Formula  Space group  System  Method  Electronic density of states near the Fermi level (within about 0.2 eV) [states/eV per atom]
(010) NbHf$_3$CN$_2$ surface  Imm2  9.0 Å thick film  vdW-DF-cx  0.525
Zn$_2$Ni$_2$NbTi  P$\bar{3}$m1  -  r²SCAN+rVV10  0.410